DFT results

Within detailed balance with unit sticking on r²SCAN+rVV10//rev-vdW-DF2, SiO(ads) on Mo(111) (remark: the same calculation in rev-vdW-DF2 missed its lab check on binding energies) is found to have a log10 k_des(200 °C) in s⁻¹ of -33.0, a log10 k_des(300 °C) in s⁻¹ of -24.4 and a log10 k_des(400 °C) in s⁻¹ of -18.4.